Ru3Rh2NiAl2 [P4/mmm, no. 123]; PET-OMat-S (machine-learned potential); bulk modulus 217 GPa
Cu2CdSiSe2Te2 [Fmm2]; r2SCAN; bulk modulus 59 GPa
CdTeSe2 [C2/m]; optB88-vdW; bulk modulus 46 GPa
CaLaMn4Ge4 [P4/mmm]; PBEsol; bulk modulus 101 GPa
ScCu2Co [P4/mmm]; SevenNet-l3i5 (machine-learned potential); bulk modulus 128 GPa
Hf4AgIn3 [I4/mmm, no. 139]; PET-OMat-S (machine-learned potential); bulk modulus 100 GPa
AuRhO2 [P6_3/mmc, no. 194]; SevenNet-0 (machine-learned potential); bulk modulus 159 GPa
C15 TiCo2 [Fd-3m, no. 227]; PET-OMat-S (machine-learned potential); bulk modulus 169 GPa
In6N3As2Sb [Cm, no. 8]; PET-MAD-S 1.6 (machine-learned potential); bulk modulus 78 GPa
Cu6Si [R-3m, no. 166]; r2SCAN; bulk modulus 164 GPa
LiLuNiSi [F-43m, no. 216]; PBEsol; bulk modulus 112 GPa
Fe3Co4Si2 [P-3m1]; SevenNet-l3i5 (machine-learned potential); bulk modulus 188 GPa
Ru3Mo3Ni2 [P4mm]; PBEsol; bulk modulus 279 GPa
SrAg2Sn3 [P6/mmm, no. 191], fixed SrAg2Al3 cell; PBEsol; bulk modulus 167 GPa
Ca2Sn4Se3S3 [P2/m]; PBEsol; bulk modulus 57 GPa
Hf2TaRu [P4/mmm]; MACE-MPA-0 (machine-learned potential); bulk modulus 173 GPa